Computed values

Within strained cells' stresses (r2SCAN+rVV10), rhombohedral MgTe in R-3m (temperature: 900, bands: hse06, carriers: electrons, doping: 19) is found to have a longitudinal elastic modulus (AMSET input) of 87 GPa.
rhombohedral Lu2GeI2 in R-3m (temperature: 900, bands: hse06, carriers: electrons, doping: 19) was studied in strained cells' stresses (r2SCAN+D4), where its longitudinal elastic modulus (AMSET input) equals 47 GPa.
tetragonal ordered PtSe0.2S0.8 in P42/m (temperature: 600, bands: hse06, carriers: holes, doping: 19) was studied in strained cells' stresses (r2SCAN), where its longitudinal elastic modulus (AMSET input) equals 183 GPa.
Within strained cells' stresses (r2SCAN+rVV10), cubic Ag3TaTe4 in P-43m (temperature: 600, bands: hse06, carriers: electrons, doping: 19) is found to have a longitudinal elastic modulus (AMSET input) of 36 GPa.
Ag2ZnGeTe4 in I-4 (temperature: 300, bands: hse06, carriers: electrons, doping: 19) was studied in strained cells' stresses (r2SCAN+rVV10), where its longitudinal elastic modulus (AMSET input) equals 71 GPa.
Within strained cells' stresses (r2SCAN), rhombohedral ZnInGaSnO6 in R3 (temperature: 300, bands: hse06, carriers: electrons, doping: 19) is found to have a longitudinal elastic modulus (AMSET input) of 301 GPa.
Within strained cells' stresses (r2SCAN+rVV10), β-SbBr3 is found to have a longitudinal elastic modulus (AMSET input) of 18 GPa.
Within strained cells' stresses (r2SCAN+U), AgCu3O2 in R-3m (temperature: 900, bands: hse06, carriers: electrons, doping: 19) is found to have a longitudinal elastic modulus (AMSET input) of 102 GPa.